| Crystal | Symmetry | Case | Method | Remark | Result |
|---|---|---|---|---|---|
| titanium nickel silicide TiNi$_2$Si$_6$ | P$\bar{3}$m1, No. 164 | neutral Ni monovacancy, 36-atom supercell | OFR2 | - | average DOS within approximately ±0.4 eV of the Fermi level 0.386 states/eV per atom |
| Mn-Co-Ni compound Mn$_4$CoNi$_3$ | Fmm2, No. 42 | - | GGA-PBEsol | not the ground state; doubtful | formation energy per atom -0.01 eV atom⁻¹ |
| calcium tin hydride Ca$_5$Sn$_3$H | Fmmm, No. 69 | Pb at the Ca position (4-fold site), substituted fraction x = 1/20 | r²SCAN | - | substitutional energy 0.97 eV |
| CN$_5$Nb$_2$Ti$_4$ | C2/m, No. 12 | (100) slab, thickness t = 13.6 Å | HSE | - | E$_{vac}$ − E$_F$ 3.13 eV |